At the r²SCAN level, an O atom (bonded to 2 In and 2 Zn; 3.83 Å from the defect) at an O vacancy holding two H (charge 0; as two H on metals; the missing O was bonded to 2 In and 1 Ga; nearest metals Ga at 1.8 Å, In at 2.3 Å, Zn at 2.8 Å, In at 2.9 Å and Zn at 3.5 Å) in amorphous InGaZnO4 (cooled at 270 K/ps) (remark: not checked against measurements; a learned potential made the glass; includes a lasting rearrangement of the glass; with the core hole its sign may differ) shows an initial-state oxygen 1s core-electron binding energy minus its mean value in the film without defects of -0.35 eV and an O 1s BE shift (initial state only, same atom, defective minus pristine) of 0.11 eV.
According to r²SCAN, an O atom (bonded to 4 In; 2.87 Å from the defect) at an O vacancy holding two H (charge +2; as one H on metal and a hydroxyl; the missing O was bonded to 3 In and 1 Ga; nearest metals Ga at 1.7 Å, In at 2.3 Å, In at 2.6 Å, In at 2.9 Å and In at 3.3 Å) in a-In–Ga–Zn–O with cation ratio In:Ga:Zn = 3:1:1 (remark: not checked against measurements; a learned potential made the glass; without the cell's charged background, about 0.2 eV higher per unit of positive charge; with the core hole its sign may differ) has an initial-state oxygen 1s core-electron binding energy minus its mean value in the film without defects of 0.51 eV and an O 1s BE shift (initial state only, same atom, defective minus pristine) of 0.12 eV.
According to r²SCAN, an O atom (bonded to 1 In and 2 Ga; 2.35 Å from the defect) at an O vacancy holding two H (charge 0; as two H on metals; the missing O was bonded to 1 In and 2 Ga; nearest metals Ga at 1.9 Å, Ga at 2.0 Å, In at 2.2 Å, In at 3.5 Å and Ga at 3.7 Å) in amorphous In-Ga oxide (In:Ga = 1:1) (remark: not checked against measurements; a learned potential made the glass; with the core hole its sign may differ) has an initial-state oxygen 1s core-electron binding energy minus its mean value in the film without defects of 0.49 eV and an O 1s BE shift (initial state only, same atom, defective minus pristine) of 0.04 eV.
At the r²SCAN level, an O atom (bonded to 3 In; 3.27 Å from the defect) at an O vacancy holding two H (charge 0; as two H on metals; the missing O was bonded to 4 In; nearest metals In at 1.9 Å, In at 2.2 Å, In at 2.4 Å, In at 2.4 Å and Ga at 3.4 Å) in amorphous In-Ga-Zn oxide (In:Ga:Zn = 3:1:2) (remark: not checked against measurements; a learned potential made the glass; with the core hole its sign may differ) shows an initial-state oxygen 1s core-electron binding energy minus its mean value in the film without defects of 0.08 eV and an O 1s BE shift (initial state only, same atom, defective minus pristine) of 0.15 eV.
According to r²SCAN, an O atom (bonded to 4 In; 3.98 Å from the defect) at an O vacancy (charge +2; the missing O was bonded to 3 In; nearest metals In at 2.5 Å, In at 2.7 Å, In at 2.8 Å, In at 2.9 Å and In at 3.6 Å) in am-In2O3 (remark: not checked against measurements; a learned potential made the glass; without the cell's charged background, about 0.2 eV higher per unit of positive charge; with the core hole its sign may differ) has an initial-state oxygen 1s core-electron binding energy minus its mean value in the film without defects of 0.45 eV and an O 1s BE shift (initial state only, same atom, defective minus pristine) of 0.09 eV.
According to r²SCAN, an O atom (bonded to 4 In; 3.48 Å from the defect) at an O vacancy holding one H (charge -1; as H on metal; the missing O was bonded to 1 In, 1 Ga and 1 Zn; nearest metals Ga at 1.8 Å, Zn at 2.1 Å, In at 2.7 Å, In at 3.0 Å and Zn at 3.0 Å) in amorphous In-Ga-Zn oxide (In:Ga:Zn = 5:1:6) (remark: not checked against measurements; a learned potential made the glass; it may ionize in a larger cell; metals trap two of the electrons, and in HSE06 such forms are almost never as stable as charge +1; includes a lasting rearrangement of the glass; without the cell's charged background, about 0.2 eV higher per unit of positive charge; with the core hole its sign may differ) has an initial-state oxygen 1s core-electron binding energy minus its mean value in the film without defects of -0.20 eV and an O 1s BE shift (initial state only, same atom, defective minus pristine) of -0.03 eV.
According to r²SCAN, an O atom (bonded to 2 In and 2 Zn; 2.72 Å from the defect) at an O vacancy holding one H (charge -1; as H on metal; the missing O was bonded to 3 In; nearest metals In at 2.1 Å, In at 2.1 Å, In at 2.2 Å, Ga at 3.3 Å and In at 3.3 Å) in a-In–Ga–Zn–O with cation ratio In:Ga:Zn = 2:1:2 (remark: not checked against measurements; a learned potential made the glass; metals trap two of the electrons, and in HSE06 such forms are almost never as stable as charge +1; without the cell's charged background, about 0.2 eV higher per unit of positive charge; with the core hole its sign may differ) has an initial-state oxygen 1s core-electron binding energy minus its mean value in the film without defects of 0.17 eV and an O 1s BE shift (initial state only, same atom, defective minus pristine) of 0.05 eV.
According to r²SCAN, an O atom (bonded to 1 In, 1 Ga and 1 Zn; 3.66 Å from the defect) at interstitial H (charge +1; as a hydroxyl; nearest metals Ga at 2.4 Å, Zn at 2.5 Å, Ga at 2.9 Å, In at 3.0 Å and In at 3.0 Å) in a-In–Ga–Zn–O with cation ratio In:Ga:Zn = 1:3:2 (remark: not checked against measurements; a learned potential made the glass; without the cell's charged background, about 0.2 eV higher per unit of positive charge; with the core hole its sign may differ) has an initial-state oxygen 1s core-electron binding energy minus its mean value in the film without defects of 0.18 eV and an O 1s BE shift (initial state only, same atom, defective minus pristine) of 0.23 eV.
According to r²SCAN, an O atom (bonded to 3 Ga; 2.89 Å from the defect) at an O vacancy (charge 0; the missing O was bonded to 3 Ga; nearest metals Ga at 1.4 Å, Ga at 1.6 Å, Ga at 2.1 Å, Ga at 3.0 Å and Ga at 3.4 Å) in amorphous Ga2O3 (remark: not checked against measurements; a learned potential made the glass; with the core hole its sign may differ) has an initial-state oxygen 1s core-electron binding energy minus its mean value in the film without defects of -0.28 eV and an O 1s BE shift (initial state only, same atom, defective minus pristine) of -0.08 eV.
According to r²SCAN, an O atom (of a hydroxyl; neighbours Ga at 1.95 Å (which has 5 O), Ga at 1.99 Å (6 O), Zn at 2.38 Å (5 O); H at 0.973 Å; 0.97 Å from the defect) at an O vacancy holding two H (charge +2; as one H on metal and a hydroxyl; the missing O was bonded to 4 In; nearest metals In at 2.0 Å, In at 2.3 Å, In at 2.4 Å, In at 2.7 Å and In at 3.6 Å) in a-In–Ga–Zn–O with cation ratio In:Ga:Zn = 2:1:1 (remark: not checked against measurements; a learned potential made the glass; without the cell's charged background, about 0.2 eV higher per unit of positive charge; with the core hole its sign may differ) has an initial-state oxygen 1s core-electron binding energy minus its mean value in the film without defects of 1.23 eV and an O 1s BE shift (initial state only, same atom, defective minus pristine) of 1.85 eV.
According to r²SCAN, an O atom (bonded to 2 In and 2 Zn; 3.46 Å from the defect) at an O vacancy (charge +2; the missing O was bonded to 4 Zn; nearest metals Zn at 2.4 Å, Zn at 2.5 Å, Zn at 2.6 Å, Zn at 2.6 Å and Zn at 3.3 Å) in amorphous In-Zn-O with In:Zn = 1:3 (remark: not checked against measurements; a learned potential made the glass; includes a lasting rearrangement of the glass; without the cell's charged background, about 0.2 eV higher per unit of positive charge; with the core hole its sign may differ) has an initial-state oxygen 1s core-electron binding energy minus its mean value in the film without defects of 0.31 eV and an O 1s BE shift (initial state only, same atom, defective minus pristine) of 0.32 eV.
At the r²SCAN level, an O atom (bonded to 2 In and 2 Zn; 2.34 Å from the defect) at an O vacancy holding two H (charge 0; as two H on metals; the missing O was bonded to 3 In and 1 Zn; nearest metals In at 2.1 Å, Zn at 2.3 Å, In at 2.5 Å, In at 2.6 Å and Zn at 3.4 Å) in a-In–Ga–Zn–O with cation ratio In:Ga:Zn = 1:1:2 (remark: not checked against measurements; a learned potential made the glass; includes a lasting rearrangement of the glass; with the core hole its sign may differ) shows an initial-state oxygen 1s core-electron binding energy minus its mean value in the film without defects of -0.18 eV and an O 1s BE shift (initial state only, same atom, defective minus pristine) of -0.17 eV.
According to r²SCAN, an O atom (bonded to 1 Ga and 3 Zn; 3.76 Å from the defect) at interstitial H (charge +1; as a hydroxyl; nearest metals Zn at 2.3 Å, Zn at 2.4 Å, Zn at 2.8 Å, In at 2.9 Å and Zn at 2.9 Å) in a-In–Ga–Zn–O with cation ratio In:Ga:Zn = 4:2:3 (remark: not checked against measurements; a learned potential made the glass; without the cell's charged background, about 0.2 eV higher per unit of positive charge; with the core hole its sign may differ) has an initial-state oxygen 1s core-electron binding energy minus its mean value in the film without defects of 0.56 eV and an O 1s BE shift (initial state only, same atom, defective minus pristine) of 0.31 eV.
At the r²SCAN level, an O atom (bonded to 3 In and 1 Ga; 2.95 Å from the defect) at interstitial H (charge -1; as a hydroxyl; nearest metals In at 2.6 Å, Ga at 2.6 Å, In at 2.8 Å, In at 2.8 Å and In at 3.1 Å) in amorphous In-Ga-O with In:Ga = 3:1 (remark: not checked against measurements; a learned potential made the glass; it may ionize in a larger cell; metals trap two of the electrons, and in HSE06 such forms are almost never as stable as charge +1; includes a lasting rearrangement of the glass; without the cell's charged background, about 0.2 eV higher per unit of positive charge; with the core hole its sign may differ) shows an initial-state oxygen 1s core-electron binding energy minus its mean value in the film without defects of 0.08 eV and an O 1s BE shift (initial state only, same atom, defective minus pristine) of 0.14 eV.
At the r²SCAN level, an O atom (bonded to 1 In and 3 Zn; 2.99 Å from the defect) at an O vacancy (charge 0; the missing O was bonded to 1 In and 3 Zn; nearest metals In at 1.9 Å, Zn at 2.0 Å, Zn at 2.5 Å, Zn at 2.6 Å and Zn at 3.3 Å) in amorphous In-Zn-O with In:Zn = 1:2 (remark: not checked against measurements; a learned potential made the glass; the structure isn't a minimum in HSE06; includes a lasting rearrangement of the glass; with the core hole its sign may differ) shows an initial-state oxygen 1s core-electron binding energy minus its mean value in the film without defects of 0.07 eV and an O 1s BE shift (initial state only, same atom, defective minus pristine) of -0.15 eV.
According to r²SCAN, an O atom (bonded to 1 In and 2 Ga; to 2 In and 2 Ga without the defect; 2.91 Å from the defect) at interstitial H (charge +1; as a hydroxyl; nearest metals Ga at 2.5 Å, Ga at 2.5 Å, In at 2.6 Å, Ga at 2.7 Å and In at 3.1 Å) in a-In–Ga–Zn–O with cation ratio In:Ga:Zn = 2:2:1 (remark: not checked against measurements; a learned potential made the glass; without the cell's charged background, about 0.2 eV higher per unit of positive charge; with the core hole its sign may differ) has an initial-state oxygen 1s core-electron binding energy minus its mean value in the film without defects of -0.37 eV and an O 1s BE shift (initial state only, same atom, defective minus pristine) of -0.50 eV.